First-principles data

At the MACE-MPA-0 (machine-learned potential) level, Co replacing Ru in Ru₂Th [No. 141] (1-in-16 doping, with +1% equibiaxial strain parallel to (001)) shows a substitution energy of 0.0 eV.
According to r2SCAN+rVV10, a neutral Se vacancy defect (site 1 of 4) in NbSe₈W₃ [No. 25] (24-atom supercell, elemental reference states) has a defect formation enthalpy ΔHf of 3.5 eV.
According to PBEsol, the face-centered cubic copper (001) surface (14.5 Å thick) has a density of states N(E) averaged over approximately EF ± 0.2 eV of 0.325 states/eV per atom.
At the PET-OMAD-S (machine-learned potential) level, N₃TiZr₂ [No. 139] shows an enthalpy of formation of -1.9 eV atom⁻¹.
According to PBE, In substituting for Mo in MoC [P63/mmc] (1 in 18) (remark: doubtful: it includes the strain energy of another functional's geometry) has a substitution energy of 4.6 eV.
At the PBEsol level, Cd₆S₅Te [No. 1] shows a mean atomic volume of 26 A^3/atom.
According to PBE, the FeSi-type cobalt monosilicide (001) surface (4.4 Å thick) has a vacuum work function of 4.5 eV. As measured, CoSi (P213) has a work function of 4.87 eV (polycrystal).
According to r2SCAN, the Au₂Ga₂In (0001) surface [No. 194] (12.8 Å thick) has an avg. NN distance rNN of 2.627 Å, a film thickness measured between the outermost atomic centers of 10.79 Å and a shortest interatomic distance d_min of 2.548 Å.
At the PBEsol level, a sheet of HfPtS4 shows a CBM depth below vacuum of 5.2 eV.
At the PBEsol level, the LaRuSi₃ (100) surface [No. 107] (8.5 Å thick) shows a vacuum work function of 4.1 eV.
At the HSE06@PBE level, the Ga₂GeO₇Si (010) surface [No. 8] (8.1 Å thick) shows a computed bandgap of 3.5 eV.
According to SevenNet-0 (machine-learned potential), 6R-calcium digermanide has an enthalpy of formation of -0.5 eV atom⁻¹.
At the LDA level, the AuLaSb₂ (100) surface [No. 129] (8.8 Å thick) (remark: doubtful) shows a density of states N(E) averaged over approximately EF ± 0.2 eV of 0.416 states/eV per atom.
According to LDA, Y2Sc2AlInN6 [P2/m] (remark: doubtful: it includes the strain energy of another functional's geometry) has an enthalpy of formation of -1.6 eV atom⁻¹.
At the HSE06@PBE level, the (010) surface of Ga4PAsSb2 [Cm] (4.1 Å film) shows a computed bandgap of 1.9 eV.
At the PET-MAD-S 1.6 (machine-learned potential) level, Pb replacing As in AsCdPd₅ [No. 123] (on 1 of 4 sublattice sites) shows a substitution energy of 1.5 eV.
According to PBEsol, the Ni₂Si₂Y (100) surface [No. 139] (3.9 Å thick) has a vacuum work function of 4.3 eV.
At the PBEsol level, B₈NbTa₄Ti₂V [No. 12] shows a mean atomic volume of 11 A^3/atom.
At the r2SCAN+rVV10 level, the ordered Sn₀.₂₅Ge₀.₇₅ (112̄0) surface [No. 160] (4.2 Å film with H-terminated surfaces) shows a CBM depth below vacuum of 3.1 eV.
According to r2SCAN, Sb replacing Ge in a sheet of germanium monotelluride (doped with 25% antimony) has a computed widest gap in the density of states around EF of 0.306 eV and a computed HOMO-LUMO energy gap ΔEHL of 0.000 eV.
According to LDA, the aluminium monoxycarbide (010) surface [No. 46] (7.8 Å thick) (remark: doubtful: it includes the strain energy of another functional's geometry) has an E_surf of 1.5 J/m².
According to revTPSS, the (110) surface of thortveitite-type Mg2As2O7 [C2/m] (5.1 Å film) (remark: doubtful: it includes the strain energy of another functional's geometry) has an E_surf of 0.6 J/m².
According to LDA, the (001) surface of rock-salt ZrN [Fm-3m] (13.7 Å film) (remark: doubtful: it includes the strain energy of another functional's geometry) has an E_surf of 1.8 J/m².
According to PBE, the KS₂Y (112̄0) surface [No. 166] (4.1 Å thick) has a CBM depth below vacuum of 2.3 eV.